{"formula": "In2ZrI6", "sg": "P21/c", "xc": "DFT-r2SCAN", "calculated E_g (direct) [eV]": 1.65}